| compound | symmetry | functional | remark | result |
|---|---|---|---|---|
| Hf2Ti2VN5 | R3m | TPSS | doubtful: it includes the strain energy of another functional's geometry | formation enthalpy -1.64 eV/atom |
| YScN2 | P4/mmm | DFT-r2SCAN | - | volume per atom 13.2 Å^3/atom |